{"formula": "TiCuAl2", "sg": "P4/mmm, no. 123", "xc": "PBEsol", "B_0 [GPa]": 125}